Calculated properties

[GGA-PBE] orthorhombic SiGeO4 (No. 20): atomic volume = 15 A^3/atom